rhombohedral Ti2FeNiSb2 (0001) (R3m, No. 160), terminated by Ti over Fe, from the bulk band edges by r2SCAN → CBM depth below vacuum 2.55 eV